First-principles data

compound & space group & method & result \\
\hline
RuRhP & Pnma & DFT (r2SCAN) & absorption cross section per unit volume of a small sphere in water from 400 to 700 nm 13 μm²/μm³; absorption cross section per unit volume of a small sphere in water from 700 to 1350 nm 5.2 μm²/μm³ \\
VAsTe$_4$ & C2/m & r²SCAN+rVV10 & density of electronic states at ε$_F$ 0.31 per eV per atom \\